First-principles data

With DFT-PBEsol, we obtain for a neutral Hf_V center in VHfO4 (Cmmm, No. 65) (supercell size: 24 atoms) (remark: doubtful) a density of states within about 0.4 eV of the Fermi energy of 0.358 states/eV per atom and a spin polarisation in the vicinity of the Fermi level of 98.25 %.

Calculations on a neutral V_Al center (12-fold site) in Al3CuAg (P3m1, No. 156) (supercell size: 30 atoms) with DFT (LDA) yield a density of states within about 0.4 eV of the Fermi energy of 0.294 states/eV per atom.

Calculations on InZn5Mg6 (Imm2, No. 44) with DFT-PBE yield a density of states within about 0.4 eV of the Fermi energy of 0.335 states/eV per atom.

With AM05, we obtain for HfVN2 (P-6m2) a density of states within about 0.4 eV of the Fermi energy of 0.622 states/eV per atom.

With r2SCAN+SOC, we obtain for a Sn_Ge center (next to 1 Ge, 4 Si and 5 W) in WGeSi (Amm2, No. 38) (x_Sn = 25%) a density of states within about 0.4 eV of the Fermi energy of 0.183 states/eV per atom.

With DFT-PBE, we obtain for Zr substituting for Ti in TiTaAl4 (Amm2) (25% Zr) a density of states within about 0.4 eV of the Fermi energy of 0.428 states/eV per atom.

With RPBE, we obtain for a neutral V_In center (site 3 of 3) in SnIn3Au2 (R3m, No. 160) (supercell size: 24 atoms) (remark: doubtful) a density of states within about 0.4 eV of the Fermi energy of 0.347 states/eV per atom.

Calculations on a neutral Pb_Cd center in CdPbTe2 (R-3m, No. 166) (supercell size: 28 atoms) with revTPSS yield a density of states within about 0.4 eV of the Fermi energy of 0.105 states/eV per atom.

With DFT (LDA), we obtain for Al4PAs2Sb (Cmmm, No. 65) a density of states within about 0.4 eV of the Fermi energy of 0.363 states/eV per atom.

Calculations on Nb5TaC2N4 (Cm, No. 8) with DFT-PBEsol yield a density of states within about 0.4 eV of the Fermi energy of 0.256 states/eV per atom.

Calculations on a neutral Al_i center in AlInTi4N2 (P-6m2, No. 187) (supercell size: 32 atoms) with DFT-PBE yield a density of states within about 0.4 eV of the Fermi energy of 0.515 states/eV per atom.

With TPSS, we obtain for a Sb_Si center (3-fold site) in Si2CGe (R3m, No. 160) (x_Sb = 7.14%) a density of states within about 0.4 eV of the Fermi energy of 0.148 states/eV per atom.

Calculations on ordered WSe0.5Te1.5 (Pm, No. 6) with PBE+D3(BJ) yield a density of states within about 0.4 eV of the Fermi energy of 0.289 states/eV per atom.

With vdW-DF-cx, we obtain for a Cl_N center (site 5 of 5) in ordered Ta0.2Nb0.8N (Amm2, No. 38) (x_Cl = 20%) a density of states within about 0.4 eV of the Fermi energy of 0.309 states/eV per atom.

Calculations on Ru3Mo (P63/mmc, No. 194) with revPBE yield a density of states within about 0.4 eV of the Fermi energy of 0.955 states/eV per atom.

Calculations on a Ga_Ge center (next to 3 Ge and 1 Si) in ordered Ge2.5Si0.5C (P3m1, No. 156) (substituted fraction x = 1/20) with PBE+D3(BJ) yield a density of states within about 0.4 eV of the Fermi energy of 0.149 states/eV per atom.